rev-vdW-DF2 run on the reaction MoH2(EtCp)2* → MoH2(cyclo[C(CH2CH2)CHCHCHCH])(EtCp)* + H* on Mo(110) precovered with 1.7 (EtCp) per nm², 1.75 nm² cell (remark: this method missed its lab check on clean surfaces' barriers; an adsorbate's ring lies on the surface, and has nearly left its metal) finished: forward activation barrier from the adsorbed reactant = 1.19 eV
RPBE//rev-vdW-DF2 run on SiCl2N(CH3)2* → N(CH3)2* + SiCl2* on Co/Si-terminated CoSi2(110) finished: forward activation barrier from the adsorbed reactant = 0.71 eV
optB88-vdW//rev-vdW-DF2 run on reaction Al(C2H5)3* → Al(C2H5)2* + C2H5* on Al-terminated γ-TiAl(110) precovered with 8.8 Cl per nm², surface cell area 1.37 nm² (remark: the same calculation in rev-vdW-DF2 missed its lab check on clean surfaces' barriers; the surface itself rearranges; the layer rearranges into a lower form than its reference; an adsorbed state may be short-lived; counts from the reactant's rearranged layer; the top may be too high, as its layer is in a higher form than the reactant's; the search may have missed a lower arrangement of the layer; may include a further rebuilding of the surface; the layer is metastable) finished: forward activation barrier from the adsorbed reactant = 0.41 eV
r2SCAN+rVV10//rev-vdW-DF2 run on reaction Ru(cymene)(tmm)* → Ru(tmm)* + cymene* on Ru(0001) precovered with 3.8 NH per nm², 1.59 nm² cell, cymene: p-cymene, tmm: trimethylenemethane (remark: the same calculation in rev-vdW-DF2 missed its lab check on clean surfaces' barriers; the path may rise further; only an estimate, as no saddle converged) finished: forward activation barrier from the adsorbed reactant = 1.20 eV
optB88-vdW//rev-vdW-DF2 run on Mo(C6H6)2* → Mo(C6H6)* + C6H6* on tetragonal MoSi2(112) (Si-terminated) with 4.8 CH3/nm² preadsorbed, surface cell area 1.65 nm² (remark: the same calculation in rev-vdW-DF2 missed its lab check on clean surfaces' barriers; the barrier may be too high, as the path starts above the reactants' lowest state; the layer rearranges into a higher form than its reference, and a lower one may exist; the path may rise further; only an estimate, as no saddle converged) finished: forward activation barrier from the adsorbed reactant = 0.79 eV, transition-state energy referenced to the vapour-phase reactant = 0.04 eV
RPBE//rev-vdW-DF2 run on the reaction CH2C(CH)CH2* → CH2C(CH)CH* + H* on Al/Ru-terminated RuAl(110) finished: forward activation barrier from the adsorbed reactant = 0.67 eV
rev-vdW-DF2 run on elementary step MoP(PF3)* → MoP* + PF3* on the Mo/N termination of β-Mo2N(001) (remark: this method missed its lab check; an earlier saddle may be higher; further bonds break past the saddle) finished: forward activation barrier from the adsorbed reactant = 0.50 eV
r2SCAN+rVV10//rev-vdW-DF2 run on the reaction AlH(iPr-amd)* → Al(iPr-amd)* + H* on Co(0001), iPr-amd: N,N'-diisopropylacetamidinate (remark: the same calculation in rev-vdW-DF2 missed its lab check; its magnetic state may differ from rev-vdW-DF2's) finished: forward activation barrier from the adsorbed reactant = 0.45 eV
r2SCAN+rVV10//rev-vdW-DF2 run on elementary step Rh(hfac)* → Rh(CF3C(O)CC(CF3)O)* + H* on the Rh(100) surface, hfac: hexafluoroacetylacetonate (remark: the same calculation in rev-vdW-DF2 missed its lab check; a bond is so stretched that an adsorbate may be little more than its pieces; the barrier may be far too high, as the path may not begin at the reactant's lowest pose) finished: forward activation barrier from the adsorbed reactant = 0.86 eV
rev-vdW-DF2 run on reaction IrCp(CO)2* → IrCp(CO)* + CO* on Ir(211) precovered with 7.7 NH per nm², surface cell area 1.82 nm² (remark: this method missed its lab check on clean surfaces' barriers) finished: forward activation barrier from the adsorbed reactant = 0.34 eV, transition-state energy referenced to the vapour-phase reactant = -2.46 eV, ETS(covered) − ETS(clean), both relative to the gas phase = 2.37 eV
optB88-vdW//rev-vdW-DF2 run on (CH3)3CNH* → CH3C(CH3)NH* + CH3* on Hf/N-terminated HfN(100) (remark: the same calculation in rev-vdW-DF2 missed its lab check) finished: forward activation barrier from the adsorbed reactant = 1.35 eV
rev-vdW-DF2 run on splitting of Si(CH3)3* into co-products Si(CH3)2* and CH3* on the (111) face of platinum (remark: this method missed its lab check) finished: forward activation barrier from the adsorbed reactant = 0.41 eV
r2SCAN+rVV10//rev-vdW-DF2 run on dissociation of adsorbed CH3Br into adsorbed CH3 and Br on W(110) (remark: the same calculation in rev-vdW-DF2 missed its lab check) finished: forward activation barrier from the adsorbed reactant = 0.29 eV, transition-state energy referenced to the vapour-phase reactant = -0.71 eV
r2SCAN+rVV10//rev-vdW-DF2 run on reaction CH3C(CH2)CH3* → CH3C(CH)CH3* + H* on Al-terminated D023-ZrAl3(110) (remark: the same calculation in rev-vdW-DF2 missed its lab check) finished: forward activation barrier from the adsorbed reactant = 1.41 eV, transition-state energy referenced to the vapour-phase reactant = 0.54 eV
r2SCAN+rVV10//rev-vdW-DF2 run on decomposition of CH4* to CH3* and H* on the Sc/Si-terminated (010) surface of ScSi indexed with c < a < b (remark: the same calculation in rev-vdW-DF2 missed its lab check) finished: forward activation barrier from the adsorbed reactant = 1.28 eV, transition-state energy referenced to the vapour-phase reactant = 0.98 eV
RPBE//rev-vdW-DF2 run on elementary step cyclo[CH2CH2CH2CH2CH2CH2CHCH]* → cyclo[CH2CH2CH2CHCH2CH2CHCH]* + H* on the Al/Cu-terminated θ-CuAl2(101) surface (remark: the reactant is unbound in this method, so this means little) finished: forward activation barrier from the adsorbed reactant = 1.90 eV
optB88-vdW//rev-vdW-DF2 run on the reaction H2* → 2 H* on Al-terminated Al3Ti(110) precovered with 3.6 N(CH3)2 per nm², 1.4 nm² cell (remark: the same calculation in rev-vdW-DF2 missed its lab check on clean surfaces' barriers; DFT didn't follow the whole path) finished: forward activation barrier from the adsorbed reactant = 0.54 eV, reverse barrier height, Eb,rev, from products at infinite separation on the surface = 1.22 eV, transition-state energy referenced to the vapour-phase reactant = 0.44 eV
rev-vdW-DF2 run on splitting of chemisorbed CH2CH(CH2)NH into adsorbed CH2CH(CH2)N and a hydrogen adatom on Al-terminated NiAl(100) (remark: this method missed its lab check) finished: forward activation barrier from the adsorbed reactant = 1.72 eV
optB88-vdW//rev-vdW-DF2 run on Cl transfer to the surface (Si2Cl6* → SiCl2SiCl3* + Cl*) on the Si-terminated TaSi2(10-12) slab with a preadsorbed Br layer of 6.5 atoms nm⁻², surface cell area 1.53 nm² (remark: the same calculation in rev-vdW-DF2 missed its lab check on clean surfaces' barriers; the barrier may be too high, as the path starts above the reactants' lowest state; the layer rearranges into a higher form than its reference, and a lower one may exist; DFT didn't follow the whole path) finished: forward activation barrier from the adsorbed reactant = 2.26 eV, transition-state energy referenced to the vapour-phase reactant = 1.62 eV, ETS(covered) − ETS(clean), both relative to the gas phase = 1.92 eV
optB88-vdW//rev-vdW-DF2 run on splitting of chemisorbed Al(C2H5)2Cl into adsorbed Al(C2H5)2 and a chlorine adatom on Al-terminated Ni2Al3(10-11) (remark: the same calculation in rev-vdW-DF2 missed its lab check) finished: forward activation barrier from the adsorbed reactant = 0.32 eV, transition-state energy referenced to the vapour-phase reactant = -1.63 eV
rev-vdW-DF2 run on reaction TiCpCl3* → TiCpCl2* + Cl* on Si-terminated C54-TiSi2(111) precovered with 3.7 N(CH3)2 per nm², surface cell area 1.36 nm² (remark: this method missed its lab check on clean surfaces' barriers; the layer rearranges into a higher form than its reference, and a lower one may exist) finished: forward activation barrier from the adsorbed reactant = 1.27 eV, transition-state energy referenced to the vapour-phase reactant = 0.64 eV
rev-vdW-DF2 run on Si2H6(ads) → 2 SiH3(ads) on Mo3Si(110) (Si-terminated) with a preadsorbed I coverage of 5.9 nm⁻², surface cell area 1.35 nm² (remark: this method missed its lab check on clean surfaces' barriers; it may split as it lands; the layer rearranges into a higher form than its reference, and a lower one may exist) finished: forward activation barrier from the adsorbed reactant = 1.73 eV
RPBE//rev-vdW-DF2 run on SiH2I2* → SiHI2* + H* step on Si-terminated NiSi2(111) at a CO precoverage of 7.8 nm⁻², surface cell area 1.15 nm² (remark: the surface itself rearranges; the layer rearranges into a lower form than its reference; the layer has a lower arrangement that the search missed; counts from the reactant's rearranged layer; the top may be too high, as its layer is in a higher form than the reactant's; the layer is metastable; the reactant is unbound in this method, so this means little) finished: forward activation barrier from the adsorbed reactant = 1.06 eV
r2SCAN+rVV10//rev-vdW-DF2 run on reaction CH4* → CH3* + H* on Ru/Si-terminated CsCl-type RuSi(110) precovered with 8.2 CH3 per nm², surface cell area 0.97 nm² (remark: the same calculation in rev-vdW-DF2 missed its lab check on clean surfaces' barriers; the surface itself rearranges; the barrier may be too high, as the path starts above the reactants' lowest state; the layer rearranges into a higher form than its reference, and a lower one may exist) finished: forward activation barrier from the adsorbed reactant = 1.90 eV
r2SCAN+rVV10//rev-vdW-DF2 run on CH3CHCH* → CH3CCH* + H* on Al/Cu-terminated η2-CuAl(001) (axes b < c < a) (remark: the same calculation in rev-vdW-DF2 missed its lab check) finished: forward activation barrier from the adsorbed reactant = 1.04 eV
r2SCAN+rVV10//rev-vdW-DF2 run on reaction Hf(MeCp)2(CH3)* → Hf(MeCp)2* + CH3* on Si-terminated HfSi(210) (axes b < c < a) (remark: the same calculation in rev-vdW-DF2 missed its lab check) finished: forward activation barrier from the adsorbed reactant = 1.10 eV
r2SCAN+rVV10//rev-vdW-DF2 run on decomposition of SiHCl3* to SiCl3* + H* over silicon-terminated tetragonal WSi2(112) with preadsorbed fluorine (14.5 atoms/nm²), surface cell area 1.24 nm² (remark: the same calculation in rev-vdW-DF2 missed its lab check on clean surfaces' barriers; the surface itself rearranges; the layer rearranges into a lower form than its reference; the layer has a lower arrangement that the search missed; counts from the reactant's rearranged layer; may include a further rebuilding of the surface; the barrier may be too low, as DFT didn't follow the whole path) finished: forward activation barrier from the adsorbed reactant = 1.68 eV
r2SCAN+rVV10//rev-vdW-DF2 run on the reaction CH3NCHC(CH2)O* → CH3NCH* + CH2CO* on Ni/Si-terminated NiSi(010) (axes b < a < c) (remark: the same calculation in rev-vdW-DF2 missed its lab check) finished: forward activation barrier from the adsorbed reactant = 1.40 eV
RPBE//rev-vdW-DF2 run on reaction Sc(Me-amd)Cp2* → ScCp2* + Me-amd* on Al/Sc-terminated Al3Sc(111) precovered with 6.9 CH3 per nm², 2.03 nm² cell, Me-amd: N,N'-dimethylacetamidinate (remark: the layer rearranges into a higher form than its reference, and a lower one may exist; DFT didn't follow the whole path; the reactant is unbound in this method, so this means little) finished: forward activation barrier from the adsorbed reactant = 4.28 eV
optB88-vdW//rev-vdW-DF2 run on Al(CH3)2(Cp)(ads) → Al(CH3)2(ads) + Cp(ads) on RhAl(110) with Al/Rh termination (remark: the same calculation in rev-vdW-DF2 missed its lab check; an adsorbate's ring lies on the surface, and has nearly left its metal; only an estimate, as no saddle converged) finished: forward activation barrier from the adsorbed reactant = 0.18 eV
r2SCAN+rVV10//rev-vdW-DF2 run on reaction MoH2(Cp)* → MoH(Cp)* + H* on Si-terminated Mo5Si3(110) (remark: the same calculation in rev-vdW-DF2 missed its lab check) finished: forward activation barrier from the adsorbed reactant = 0.03 eV